{"compound": "Sr₂RhPt₃Zn₄", "space_group": "P4̄m2", "method": "DFT-r2SCAN", "field gradient Vzz (Sr) [×10²¹ V/m²]": 0.19, "field gradient's asymmetry (Sr)": 0.19, "quadrupole coupling size (Sr) [MHz]": 1.44, "highest NQR line (Sr) [MHz]": 0.239, "field gradient Vzz (Rh) [×10²¹ V/m²]": 6.07, "field gradient's asymmetry (Rh)": 0.00}
{"compound": "CaScPt₂Ga₂", "space_group": "P3̄m1", "method": "DFT-r2SCAN", "field gradient Vzz (Ca) [×10²¹ V/m²]": -2.02, "field gradient's asymmetry (Ca)": 0.00, "quadrupole coupling size (Ca) [MHz]": 1.99, "highest NQR line (Ca) [MHz]": 0.427, "field gradient Vzz (Sc) [×10²¹ V/m²]": 0.33, "field gradient's asymmetry (Sc)": 0.00}
{"compound": "Ca3Ni2In2", "space_group": "Pbcm", "method": "DFT-r2SCAN", "field gradient Vzz (Ni) [×10²¹ V/m²]": -3.01, "field gradient's asymmetry (Ni)": 0.58, "quadrupole coupling size (Ni) [MHz]": 11.8, "highest NQR line (Ni) [MHz]": 6.22}
{"compound": "Y2Ni3GaSn4", "space_group": "P-4m2", "method": "DFT-r2SCAN", "field gradient Vzz (Y) [×10²¹ V/m²]": 4.79, "field gradient's asymmetry (Y)": 0.18, "field gradient Vzz (Ga) [×10²¹ V/m²]": -2.74, "field gradient's asymmetry (Ga)": 0.00, "quadrupole coupling size (Ga) [MHz]": 11.3, "highest NQR line (Ga) [MHz]": 5.66}